Calculated properties

Measurements on CaO (Fm-3m) find a formation enthalpy of -151.7 kcal/mol, or -3.289 eV/atom (rock salt).
Q: What does SCAN give for CaO (calcia)?
A: The formation energy is -3.29 eV per atom.